## [BiF(OH)(H₂O)₃]⁺ in aqueous solution, distorted square pyramidal, singlet
B3LYP-D4/C-PCM with no outer waters results
largest harmonic wavenumber: 3824 cm⁻¹

## [Sc(H₂PO₄)(H₂O)₅]²⁺ in aqueous solution, octahedral, singlet, ligand bound by 1 phosphoryl O, protonated at phosphoryl O ×2; ligand, in any protonation state: phosphate
B3LYP-D4/C-PCM with no outer waters results
largest harmonic wavenumber: 3820 cm⁻¹